Computed values

Task: estimate the PET-OMat-S (machine-learned potential) result for a sheet of Cu2WS4 (remark: without LO-TO splitting).
Answer: highest zone-center phonon frequency 441 cm⁻¹